Simulation summary

1. P segregated to a substitutional site at the Σ5 (310)[001] STGB in fcc Cu, P boundary coverage Γ = 1/(0.20 nm²), extension normal to the boundary at 0 K with the in-plane lattice clamped, bicrystal with 40 sites, least width 3.6 Å and 12 Å between adjacent boundaries: PBEsol (remark: not checked against measurements; usually a few % past an instability) peak normal stress σ_max in an ab initio tensile test 13.7 GPa
2. W (tungsten) (space group No. 229), ordered alloy with silicon at a site fraction x = 1/16 on the tungsten sublattice, uncharged W15Si ordered cell, symmetry Pm-3m, pulled along [100] under uniaxial stress: PBEsol (remark: not checked against measurements; earlier instabilities weren't tested) ideal tensile strength (first maximum of the true stress) 24.6 GPa, engineering tensile strain at peak stress 12.5 %, relative change in ideal tensile strength (ITS) compared with the undoped material -17.6 %
3. ZrB2 (zirconium diboride) (space group No. 191), AlB2 prototype, [0001] tensile loading, all other stresses zero: RPBE (remark: the same calculation in r2SCAN missed its lab check) ideal tensile strength (first maximum of the true stress) 51.3 GPa